Computed values

| crystal | case | functional | remark | thermochemical threshold energy at 0 K [eV] |
|---|---|---|---|---|
| gas-phase dissociative electron attachment e⁻ + MeOCH2CH2OMe → CH3OCH2CH2⁻ (as loosely held pieces) + OCH3 | parent molecule: 1,2-dimethoxyethane | ωB97M-V//ωB97X-D3(BJ) | not checked against measurements | 2.47 |
| gas-phase dissociative ionization e⁻ + Ir(thd)(CO)2 → Ir(thd)(CO)⁺ + CO + 2 e⁻ | thd: 2,2,6,6-tetramethyl-3,5-heptanedionato | PBE0-D3(BJ)//ωB97X-D3(BJ) | not checked against measurements; includes a large, rough spin-orbit shift | 10.36 |
| the gas-phase dissociative ionization e⁻ + AlH2(nBu) → AlH(nBu) + H⁺ + 2 e⁻ | - | CCSD(T)//ωB97X-D3(BJ) | not checked against measurements | 17.22 |
| gas-phase ion-pair formation e⁻ + PH2(OiPr) → PH(OiPr)⁺ + H⁻ + e⁻ | - | CCSD(T)//ωB97X-D3(BJ) | not checked against measurements | 10.08 |
| the gas-phase dissociative ionization e⁻ + SnH3(NH2) → SnH3⁺ + NH2 + 2 e⁻ | - | r2SCAN-D4//ωB97X-D3(BJ) | not checked against measurements | 10.65 |
| gas-phase dissociative electron attachment e⁻ + CoCp(CO)2 → Co(CO)2⁻ + Cp | - | PBE0-D3(BJ)//ωB97X-D3(BJ) | not checked against measurements; the double hybrid and the other functionals disagree; a ground state's spin is unsure | 2.50 |
| gas-phase ion-pair formation e⁻ + ZnCl(hfac) → Zn(hfac)⁺ + Cl⁻ + e⁻ | hfac: hexafluoroacetylacetonato | r2SCAN-D4//ωB97X-D3(BJ) | not checked against measurements | 8.82 |
| gas-phase negative ion formation via e⁻ + MoO2F → MoOF⁻ + O | - | PBE0-D3(BJ)//ωB97X-D3(BJ) | not checked against measurements | 4.92 |
| the gas-phase ion-pair formation e⁻ + SiF(OH)2 → SiF(OH)⁺ + OH⁻ + e⁻ | - | B2GP-PLYP-D3(BJ)//ωB97X-D3(BJ) | not checked against measurements | 11.44 |
| gas-phase EI fragmentation pathway AlCl(NH2) + e⁻ → Al(NH2) + Cl⁺ + 2e⁻ | - | B2GP-PLYP-D3(BJ)//ωB97X-D3(BJ) | not checked against measurements | 16.20 |
| gas-phase dissociative ionization e⁻ + Nb(OMe)2 → Nb(OMe)⁺ + OCH3 + 2 e⁻ | - | r2SCAN-D4//ωB97X-D3(BJ) | not checked against measurements | 11.15 |
| gas-phase ion-pair formation e⁻ + V(NEtMe)4 → V(NEtMe)3⁻ + NEtMe⁺ (rearranged) + e⁻ | - | ωB97M-V//ωB97X-D3(BJ) | not checked against measurements | 7.24 |
| reaction SiBrI2(g) + e⁻ → SiBrI⁺(g) + I(g) + 2e⁻ | - | PBE0-D3(BJ)//ωB97X-D3(BJ) | not checked against measurements | 10.54 |
| gas-phase dissociative ionization e⁻ + BMe2(CH2tBu) → BMe2 + CH2tBu⁺ (rearranged) + 2 e⁻ | - | r2SCAN-D4//ωB97X-D3(BJ) | not checked against measurements | 10.34 |
| the gas-phase dissociative ionization e⁻ + SiH(OMe) → SiH + OCH3⁺ (rearranged) + 2 e⁻ | - | r2SCAN-D4//ωB97X-D3(BJ) | not checked against measurements | 11.84 |
| the gas-phase dissociative ionization e⁻ + GaCl(OH2) → GaCl + H2O⁺ + 2 e⁻ | - | CCSD(T)//ωB97X-D3(BJ) | not checked against measurements | 12.81 |